Simulation summary

When MoSeSnTe3 (P-6m2) is calculated with PET-OMAD-S (machine-learned potential) (remark: doubtful: it includes the strain energy of another functional's geometry), the energy of formation is -0.1 eV per atom.
We ran r2SCAN+rVV10 on Nb3WSi2C6 (P3m1) (remark: doubtful: it includes the strain energy of another functional's geometry) and found that its energy of formation is 0.1 eV per atom.